First-principles data

According to PET-OMAD-S (machine-learned potential), tetragonal AlSc7N8 (P4/mmm) has a volume per atom of 10.8 Å³/atom. According to PET-OMat-S (machine-learned potential), orthorhombic Zn3TeS2 (I2_12_12_1) has a G_VRH of 30.13 GPa, a Hill-averaged Young's modulus of 77.98 GPa, a Poisson's ratio (Voigt–Reuss–Hill average) of 0.294, a polycrystalline longitudinal elastic wave velocity v_l of 4.472 km/s, a transverse sound velocity v_t of the polycrystalline aggregate of 2.415 km/s and a Debye temperature Θ_D from the average sound velocity of 291.9 K. At the r²SCAN level, CdZn2SeTe2 (P3m1) shows a m_e* of 0.11 m₀. According to DD-RSH-CAM, monoclinic CdHgS2 (Cm) has a calculated band-gap energy of 1.46 eV. At the HSE06 level, orthorhombic CdCaBaAs2 (Cmc2_1) (using the BaCaCdSb2 cell parameters) shows a calculated direct gap E_g,dir of 0.806 eV. At the r²SCAN level, In2AlAs2Sb (I-4m2) shows a hole effective mass m_h* harmonically averaged over directions of 0.093 m₀. At the PET-OMat-S (machine-learned potential) level, orthorhombic GaIn4AsSb4 (Imm2) (pressurized to 4.5 GPa) shows a volume per atom of 30.8 Å³/atom. At the r2SCAN+D3(BJ) level, monoclinic Ga2AlInAsSb3 (Pm) shows a volume per atom of 28.5 Å³/atom.